Computed values

| Crystal | Theory | Remark | Ledge-diffusion hop rate per path along the step bottom at 25 °C [s⁻¹] | Ledge-diffusion hop rate per path along the step bottom at 100 °C [s⁻¹] | Ledge-diffusion hop rate per path along the step bottom at 250 °C [s⁻¹] | Ledge-diffusion hop rate per path along the step bottom at 400 °C [s⁻¹] |
|---|---|---|---|---|---|---|
| single chromium adatom at a close-packed step of Ni(100) | transition-state theory on r2SCAN+rVV10 with RPBE's prefactor | this method missed its lab check on barriers | 2e+08 | 1.4e+09 | 1.3e+10 | 4.5e+10 |
| single Cu adatom at a triangular-microfacet step edge (B step) on the (0001) face of Zr | transition-state theory on PBEsol | the same calculation in r2SCAN+rVV10 missed its lab check on barriers | 3.9e+08 | 2.1e+09 | 1.4e+10 | 4.1e+10 |
| single silver adatom at a close-packed step of Rh(100) | transition-state theory on r2SCAN+rVV10 with PBEsol's prefactor | this method missed its lab check on barriers; the program warned about an electronic state; the slab's magnetism may be an artefact | 1.4e+07 | 1.6e+08 | 2.7e+09 | 1.3e+10 |
| one Rh adatom at the A step of Os(0001), the step with a square microfacet | transition-state theory on RPBE with r2SCAN+rVV10's prefactor | the same calculation in r2SCAN+rVV10 missed its lab check on barriers | 2.5e-05 | 0.077 | 740 | 120000 |
| a single Sb adatom at a B step (with a triangular microfacet) of Pd(111) | transition-state theory on RPBE with PBEsol's prefactor | the same calculation in r2SCAN+rVV10 missed its lab check on barriers; the slab's magnetism may be an artefact | 4100 | 230000 | 2.2e+07 | 2.8e+08 |
| single Rh adatom at a triangular-microfacet step edge (B step) on the (111) face of Au | transition-state theory on PBEsol with r2SCAN+rVV10's prefactor | the same calculation in r2SCAN+rVV10 missed its lab check on barriers; the adatom is metastable, as it's lower once it enters or rearranges the surface; functionals disagree on its spin | 160 | 18000 | 3.8e+06 | 7.4e+07 |
| single Pd adatom at a triangular-microfacet step edge (B step) on the (111) face of Pt | transition-state theory on r2SCAN+rVV10 with PBEsol's prefactor | this method missed its lab check on barriers; the slab's magnetism may be an artefact | 12000 | 520000 | 3.9e+07 | 4.3e+08 |
| single Co adatom at a close-packed step of fcc Co(100) | transition-state theory on r2SCAN+rVV10 with RPBE's prefactor | this method missed its lab check on barriers | 5.7e+06 | 8.5e+07 | 1.9e+09 | 1e+10 |
| a single Mg adatom at a close-packed step of Ag(100) | transition-state theory on PBEsol with r2SCAN+rVV10's prefactor | the same calculation in r2SCAN+rVV10 missed its lab check on barriers | 9e+07 | 7.8e+08 | 9.1e+09 | 3.5e+10 |
| a single In adatom at a B step (with a triangular microfacet) of Hf(0001) | transition-state theory on RPBE with PBEsol's prefactor | the same calculation in r2SCAN+rVV10 missed its lab check on barriers; the program warned about an electronic state | 2.9e+07 | 2.6e+08 | 3.1e+09 | 1.2e+10 |
| a single Ti adatom at an A step (with a square microfacet) of Mg(0001) | transition-state theory on RPBE with r2SCAN+rVV10's prefactor | the same calculation in r2SCAN+rVV10 missed its lab check on barriers; the adatom is metastable, as it's lower once it enters or rearranges the surface | 1.7e+07 | 1.9e+08 | 3.1e+09 | 1.4e+10 |